* purple plague (AuAl₂), (001) biaxial strain, ε = +2%: GGA-PBEsol average DOS within approximately ±0.2 eV of the Fermi level 0.304 states/eV per atom, average vF 10.57 10⁵ m/s, Drude plasma energy ħω_p averaged over directions 7.527 eV, Drude plasma frequency for light polarized in the basal plane 7.636 eV, Drude ħω_p (c-axis component) 7.303 eV, ⟨ρλ⟩ (orientational average) 10.28 10⁻¹⁶ Ω m²
* Cr3Si-type Nb₃Sb, at a pressure of 3 GPa: GGA-PBEsol (remark: doubtful) average DOS within approximately ±0.2 eV of the Fermi level 0.462 states/eV per atom
* TiRu₃ intermetallic in No. 139, lattice parameters set to TiAl₃ values: PBE+SOC average DOS within approximately ±0.2 eV of the Fermi level 1.391 states/eV per atom, average vF 2.869 10⁵ m/s
* ordered CdS₀.₅Te₀.₅ in No. 166: GGA-PBEsol average DOS within approximately ±0.2 eV of the Fermi level 0.257 states/eV per atom, average vF 5.303 10⁵ m/s, Hill-averaged shear modulus GH 26.18 GPa, polycrystalline Young's modulus (Hill) 69.52 GPa, elastic constant C11 98.50 GPa, elastic constant C12 50.33 GPa